Simulation summary

[ωB97M-V with measured sublimation enthalpies] the reaction Mo(acac)3(g) + 18 N2O(g) → Mo(s) + 9 CO2(g) + 6 CO(g) + 21/2 H2(g) + 18 N2(g), acac: acetylacetonate (remark: this method missed its lab check): ΔH(298 K) of reaction = -46.60 eV
[ωB97M-V with measured sublimation enthalpies] reaction Ru(acac)3(g) + 9 (CH3)2NNH2(g) → Ru(s) + 9 CH3NCH2(g) + 9 HCN(g) + 6 CO(g) + 39/2 H2(g), acac: acetylacetonate (remark: this method missed its lab check): ΔH(298 K) of reaction = 18.25 eV
[CCSD(T) with measured sublimation enthalpies] reaction Rh(MeCp)(chd)(g) + 6 N2H4(g) → Rh(s) + 12 HCN(g) + 27/2 H2(g), chd: 1,3-cyclohexadiene: ΔH(298 K) of reaction = 8.17 eV